Computed values

* bare TiN(100) slab, MoCl5 adsorbed on a full inhibitor layer of iodoethane (bound by EtI → C2H5* + I*; 1.7 per nm²), simulation cell cross-section 1.78 nm²: r²SCAN+rVV10 (remark: its electronic state is in doubt; the inhibitors move aside, over an unknown barrier) shortest distance from the molecule's Cl to the surface's Ti 2.39 Å, height of the precursor's Mo above the undisturbed layer's top heavy atom -0.5 Å, net Bader charge of the adsorbed molecule -1.32 e
* a-HfO2 with 6.7 F/nm², reaction MoCl5 → MoCl4* + Cl* at a full inhibitor layer of (dimethylamino)trimethylsilane (bound by SiMe3(NMe2) + F* → C2H6N* + SiC3H9F; 2.5 per nm²), at a gas pressure of 10 Pa, in a 1.19 nm² simulation cell: transition-state theory on rev-vdW-DF2//r²SCAN+rVV10 (remark: not checked against measurements; a surface atom is drawn up, over an unknown barrier; one patch of a glass that a learned potential made; the product can fall back, so it assumes a further step that takes 1 s; the slab has a lower form; with estimated vibrations) log10 of the net rate per site in s⁻¹, ignoring competing reactions (250 °C) -4.6, log10 of the net rate per site in s⁻¹, ignoring competing reactions (400 °C) -6.5, log10 of the net rate per site in s⁻¹, ignoring competing reactions (550 °C) -7.7